DFT results

Crystal, Symmetry, System, Theory, Result
Zn2MgO3, I4/mmm, "under biaxial strain of +2.25% in the (001) plane, other dimensions fixed", r2SCAN meta-GGA, ⟨d_NN⟩ 2.120 Å; shortest Zn–neighbor distance in the first coordination shell 2.128 Å; maximum first-shell bond length around zinc 2.175 Å
Cu2InScO4, P2/m, on the lattice of Cu2InAlO4, DD-PBE0, calculated lowest direct bandgap 3.383 eV